With r2SCAN0, we obtain for neutral O in an interstitial position in HfSn2S3Se3 (R3) (36-site supercell) a calculated widest gap near the Fermi level of 2.051 eV and a calculated gap between filled and empty levels of 2.051 eV. With DFT-PBEsol, we obtain for a C-for-Zn substitution in cubic zinc telluride (1 of 16 replaced) a calculated widest gap near the Fermi level of 1.181 eV and a calculated gap between filled and empty levels of 1.181 eV. When undoped ZnTe (F-43m) is measured, the band gap is 2.26 eV (298 K).